First-principles data

## Mn₂ZnGa [#139]
r2SCAN meta-GGA results
shear elastic modulus: 56 GPa
Young's modulus E: 140 GPa

## Bi(SO₄)F [#12]
r2SCAN meta-GGA results
shear elastic modulus: 17 GPa
Young's modulus E: 47 GPa

## inverse Heusler Fe₂CoAl
r2SCAN meta-GGA results
shear elastic modulus: 62 GPa
Young's modulus E: 165 GPa

## Ba₂Sb₂O₇ [#74]
r2SCAN meta-GGA results
shear elastic modulus: 76 GPa
Young's modulus E: 193 GPa

## ScIn [#123]
r2SCAN meta-GGA results
shear elastic modulus: 40 GPa
Young's modulus E: 100 GPa

## orthorhombic cordierite Mg₂Al₄Si₅O₁₈
r2SCAN meta-GGA results
shear elastic modulus: 54 GPa
Young's modulus E: 144 GPa
expt.: shear modulus 45 GPa (cordierite, ceramic), Young's modulus 139 GPa (cordierite, ceramic)

## rhombohedral Al4C3 [R-3m]
r2SCAN+rVV10 results
shear elastic modulus: 124 GPa
Young's modulus E: 301 GPa

## CuCdAlTe₃ [#8]
r2SCAN meta-GGA results
shear elastic modulus: 21 GPa
Young's modulus E: 56 GPa

## WC-type niobium mononitride
r2SCAN meta-GGA results
shear elastic modulus: 226 GPa
Young's modulus E: 553 GPa
expt.: NbN (phase not stated): shear modulus 156 GPa (isotropic average); NbN (ε, hexagonal, P63/mmc): Young's modulus 480 GPa

## ordered MgTe₀.₂Se₀.₈ [#71]
r2SCAN meta-GGA results
shear elastic modulus: 43 GPa
Young's modulus E: 104 GPa

## Sr₃AlSb₃ [#64]
r2SCAN meta-GGA results
shear elastic modulus: 21 GPa
Young's modulus E: 52 GPa

## ordered Mg₀.₅Zn₀.₅Se [#115]
r2SCAN+rVV10 results
shear elastic modulus: 22 GPa
Young's modulus E: 58.1 GPa

## TlSr₂YCu₂O₇ [#123]
r2SCAN meta-GGA results
shear elastic modulus: 67 GPa
Young's modulus E: 172 GPa

## WTeSe [#12]
r2SCAN+rVV10 results
shear elastic modulus: 25 GPa
Young's modulus E: 63 GPa

## TiNb₂C₃ [#15]
r2SCAN meta-GGA results
shear elastic modulus: 215 GPa
Young's modulus E: 520 GPa

## Ba₂AgInO₄ [#123]
r2SCAN meta-GGA results
shear elastic modulus: 27 GPa
Young's modulus E: 75 GPa